{"compound": "pristine Ru(0001)", "system": "surface Ru atom (bonded to 9 Ru, and to W of the adsorbate; level with the adsorbate-free surface's top heavy atom) beside reacted W(NtBu)2(NMe2)2 (split into C10H24N3W (on Ru) and C2H6N (on Ru)), coverage 0.63 per nm²", "method": "r2SCAN ΔSCF on r2SCAN+rVV10 geometries", "remark": "its lab check passed, but had no case like this; other products may be lower", "Ru 3d5/2 core-level binding energy relative to EF (calibrated against one experimental peak) [eV]": 279.67, "ΔBE(Ru 3d5/2) vs. the substrate peak [eV]": -0.33, "initial-state contribution to the Ru 3d5/2 core-level shift relative to the substrate peak [eV]": -0.30, "Ru 3d5/2 final-state shift vs. the substrate line [eV]": -0.03}